Calculated properties

| Compound | Symmetry | System | Method | Remark | Phonon thermal conductivity at 300 K and a defect density of 1 × 10²¹ cm⁻³ [W/mK] |
|---|---|---|---|---|---|
| 4H-CSi | P63mc | Pb-for-Si substitution, 4H, Si(h) site, neutral defect, directionally averaged | PBEsol (partly with r2SCAN force constants) + T-matrix and Boltzmann transport | the same calculation in r2SCAN missed its lab check; rough, as it's largely extrapolated to long waves; from a small supercell, whose images affect the defect strongly | 35.9 |